| Formula | System | Functional | Remark | Result |
|---|---|---|---|---|
| one Se atom on free-standing monolayer h-BN with a six-atom hole (one ring) whose 6 rim atoms each carry one H | at a site where it displaces an atom of the sheet | r2SCAN+rVV10 | bonds of the sheet break open | distance from the midplane of the sheet 1.74 angstrom; in-plane radial distance r from the defect center 1.49 angstrom; shortest distance between the guest Se and the H atoms of the sheet 1.47 angstrom; shortest distance between the guest Se and the B atoms of the sheet 2.00 angstrom |
| one H atom on free-standing graphene with a Stone-Wales defect | where it lands | r2SCAN+rVV10 | - | distance from the midplane of the sheet 1.58 angstrom; H Bader charge 0.07 e; atomic magnetic moment of H, integrated over the PAW sphere 0.02 Bohr magnetons; shortest distance between the guest H and the C atoms of the sheet 1.11 angstrom; max. atomic displacement (sheet) 0.71 angstrom |
| one Sc atom on free-standing monolayer 1T-ZrS2 with two S vacancies, one in each face and as close as they can be | where it lands | r2SCAN+rVV10 | this method missed its lab check | distance from the sheet's mid-plane 2.31 angstrom |
| one Nb atom on free-standing pristine monolayer 1T-HfSe2 | at the transition state for passing through | r2SCAN+rVV10 | - | distance from the sheet's mid-plane 0.32 angstrom; Bader charge on the Nb atom 1.17 e; r_min(Nb–Se) 2.45 angstrom; r_min(Nb–Hf) 2.76 angstrom; deformation energy of the sheet 5.59 eV |
| one Sr atom on free-standing monolayer 1H-MoTe2 with two Te vacancies, one in each face and as close as they can be | at its deepest site | r2SCAN+rVV10 | - | distance from the sheet's mid-plane 0.00 angstrom; Bader charge on the Sr atom 1.48 e; atomic moment of strontium by Hirshfeld analysis 0.00 Bohr magnetons; net spin magnetization 0.0 Bohr magnetons; r_min(Sr–Mo) 3.60 angstrom; r_min(Sr–Te) 3.61 angstrom |
| single Cd atom on suspended h-BN monolayer with a tetravacancy centred on one N whose 6 edge atoms are substituted by O | at the site where it adsorbs | r2SCAN+rVV10 | this method missed its lab check | distance from the sheet's mid-plane 2.24 angstrom |
| one strontium atom on free-standing monolayer 1H-WS2 with a vacancy of one tungsten and all its six sulfur neighbours | at the site where it adsorbs | r2SCAN+rVV10 | this method missed its lab check | distance from the sheet's mid-plane 1.92 angstrom |
| one S atom on free-standing graphene with a four-atom hole (one C and its three neighbours) | at the transition state for passing through | r2SCAN+rVV10 | bonds of the sheet break open | distance from the midplane of the sheet 0.00 angstrom; S Bader charge 0.56 e; atomic magnetic moment of S, integrated over the PAW sphere 0.00 Bohr magnetons; shortest distance between the guest S and the C atoms of the sheet 1.66 angstrom; max. atomic displacement (sheet) 0.45 angstrom; sheet deformation energy 1.84 eV |
| Si/h-BN (one atom on a free-standing monolayer with a single B vacancy) | at the point of landing | r2SCAN+rVV10 | - | distance from the midplane of the sheet 0.87 angstrom; Si Bader charge 2.31 e; atomic magnetic moment of Si, integrated over the PAW sphere 0.25 Bohr magnetons; shortest distance between the guest Si and the N atoms of the sheet 1.70 angstrom; max. atomic displacement (sheet) 0.89 angstrom; total magnetic moment μ_tot (spin contribution) 1 Bohr magnetons |